First-principles data

Li₃Pt₂In₃ intermetallic (No. 115) was studied in r²SCAN, where its root-mean-square Fermi velocity equals 9.71 10⁵ m/s, its plasma frequency along a equals 6.77 eV, its plasma frequency along b equals 6.77 eV and its plasma frequency along c equals 5.84 eV.
Within r2SCAN+rVV10, Al₅SbTe₂ (No. 121) is found to have a shear modulus of 25 GPa and a Young's modulus of 64 GPa.
the titanium molybdenum carbide Ti₃MoC₃ (No. 63) was studied in r²SCAN, where its shear modulus equals 158 GPa and its Young's modulus equals 391 GPa.
Within r2SCAN+rVV10, SnF4 (I4/mmm) is found to have a lattice thermal conductivity in its best direction at 300 K by the Boltzmann equation in r2SCAN of 8.03 W/(m K).
MgSb₂O₄ (No. 135) was studied in r2SCAN+rVV10, where its net magnetic moment equals 0.00 μB per atom.
hexagonal HfRuP was studied in GGA-PBEsol, where its shear modulus equals 106 GPa and its Young's modulus equals 278 GPa.
Zn₂Ga₁₀SiAs₂Te₁₃ (No. 1) was studied in r²SCAN, where its density equals 5.26 g/cm³, its energy above competing phases equals 34 meV/atom and its cohesive energy equals 2.95 eV/atom.
Ba₄Ca₂Si₃O₉(CN₂)₃ (No. 15) was studied in PBE0, where its theoretical band gap equals 5.46 eV.
HfPo₂O₆ (010) (No. 71) was studied in r²SCAN, where its surface energy equals 0.70 J/m².
Within r2SCAN+rVV10, Mg8CuAg7Sb8 (F-43m) (remark: without scattering by electrons; metallic, and in good metals electrons carry most of the heat; the lattice part leaves out scattering by electrons, so may be too high) is found to have a lattice thermal conductivity along a at 300 K by the Boltzmann equation in r2SCAN of 2.53 W/(m K), a lattice thermal conductivity along b at 300 K by the Boltzmann equation in r2SCAN of 2.53 W/(m K), a lattice thermal conductivity along c at 300 K by the Boltzmann equation in r2SCAN of 2.53 W/(m K), a mean lattice thermal conductivity with one isotope of each element at 300 K by the Boltzmann equation in r2SCAN of 2.54 W/(m K) and a lattice thermal conductivity in its best direction at 300 K by the Boltzmann equation in r2SCAN of 2.53 W/(m K).
The (001) surface of NaAgIn2S4 (Imma) was studied in r²SCAN, where its surface energy equals 0.37 J/m².
the zirconium tungsten germanide Zr₄WGe₃ (No. 162) was studied in r²SCAN, where its net magnetic moment equals 0.00 μB per atom.
the manganese beryllium boride MnBe₂B₂ (No. 12) was studied in r²SCAN, where its bulk modulus equals 149 GPa.
Within r2SCAN+rVV10, Sn3W4S11 (P-3) is found to have a net magnetic moment of 0.00 μB per atom.
InBi2 (P-3m1) was studied in r2SCAN+rVV10, where its net magnetic moment equals 0.00 μB per atom.
lead scandium antimonate (No. 146) (gap: HSE06, wavelength: 193, period: 100, width: 30, height: 150) was studied in r2SCAN with the gap of HSE06, with independent particles, where its film's refractive index n at 193 nm equals 2.18 and its film's extinction coefficient k at 193 nm equals 1.27.
Within r2SCAN+rVV10, LiMoOCl₂F₃ (011) (No. 2) is found to have a surface energy of 0.27 J/m².
A (221) slab of V₃W intermetallic (No. 223) was studied in r²SCAN, where its work function equals 3.95 eV.
the zinc beryllium oxide ZnBeO₂ (No. 92) was studied in r²SCAN, where its formation energy equals -2.25 eV per atom.
NiBe₂ intermetallic (No. 227) was studied in r²SCAN, where its bulk modulus equals 171 GPa.
Within vdW-DF3-opt2, Na4Li2GeSbS2 (I4/mmm) is found to have a volume of 20.6 Å³ per atom.
Within r2SCAN+U, BaCuO2 (P3121) is found to have a theoretical Kane energy of the transition across the least direct gap of 0.37 eV, a theoretical height of the onset of absorption above the band gap of 0.19 eV, a birefringence at 589 nm of 0.095 and a refractive index at 589 nm of 2.17.
A (0001) slab of strontium tin phosphide SrSn₂P₂ (No. 166) was studied in r²SCAN, where its ionization potential equals 3.91 eV.
Within r²SCAN, the (0001) surface of Mn2Ni8Ga3Al2Si (R3m) is found to have a surface energy of 1.76 J/m².